compound; symmetry; system; theory; remark; isotropic HFCC of ²⁹Si [MHz]; ²⁹Si dipolar hyperfine coupling T (A∥ = a_iso + 2T) [MHz]
diamond cubic Si; Fd-3m; Au on Si's site next to interstitial Mn, charge +1, spin 3/2, about C3v symmetry, nucleus: Si with 4 Si at 2.33 to 2.36 Å, 6.01 Å from the atom with the most spin, mean of 3 alike; DD-PBE0 on HSE06 geometries; "may be spin-contaminated; sensitive to the k-mesh; the isotropic part lacks core polarization"; 2.51; 0.97
4H-silicon carbide; -; Mg at the Si position complexed with P at the C position, 4H polytype, charge +1, spin 1, on the quasi-cubic site of C and the quasi-cubic site of Si, about Cs symmetry, nucleus: Si with 4 C at 1.85 to 1.88 Å, 1.85 Å from the atom with the most spin, mean of 2 alike, the higher in isotropic coupling's size of 2 such; HSE06; the isotropic part lacks core polarization; 15.9; -0.37